Simulation summary

MgPb2S3 (space group P-3m1) by HSE06 -> ΔE_f -0.85 eV/atom
Hf6TiN7 (space group R-3m), O_N center (site 2 of 4), doped with 4.76% oxygen by r²SCAN -> near-Fermi-level density of states (DOS, window half-width ≈ 0.4 eV) 0.319 states/eV per atom
LaVNiP2 (space group I-4m2), (100)-oriented surface, 7.6 Å slab by PBEsol -> electron work function 3.84 eV
TiAl2 (space group I4/mmm), Pb_Al center, on 1 of 18 sublattice sites by r²SCAN -> lattice parameter along the a axis 2.941 Å, lattice parameter c 11.38 Å, average bond length at the dopant site (12 nearest neighbors) 2.925 Å, atomic volume change ΔΩ/Ω_0 3.042 %